Simulation summary

Compound; System; Functional; Remark; Clamped-film piezoelectric coefficient d33,f along the film normal [pm/V]
wurtzite AlN with Ca on 8.33% of the cation sites and Zr on 8.33% of the cation sites; (0001) film at -2% biaxial strain, one quasi-random Al40Ca4Zr4N48 cell, single domain; DFT-r2SCAN; the same calculation in r2SCAN+rVV10 missed its lab check; 3.66
wurtzite Al₀.₇₅Sc₀.₂₅N containing 8.33 at.% lanthanum relative to total cations; single-domain (0001) epitaxial film, +2% biaxial strain, alloy modeled by one Al₃₂Sc₁₂La₄N₄₈ SQS; r2SCAN+rVV10; this method missed its lab check; 13.81
Mg and Ti co-doped wurtzite AlN (8.33% and 8.33% of cation sites, respectively); single-domain (0001) epitaxial film, 0% biaxial strain, alloy modeled by one Al₄₀Mg₄Ti₄N₄₈ SQS; DFT-r2SCAN; the same calculation in r2SCAN+rVV10 missed its lab check; 5.68
wurtzite Al0.75Sc0.25N with Ga on 16.7% of the cation sites; (0001) film at -2% biaxial strain, one quasi-random Al28Sc12Ga8N48 cell, single domain; DFT (LDA); the same calculation in r2SCAN+rVV10 missed its lab check; 5.25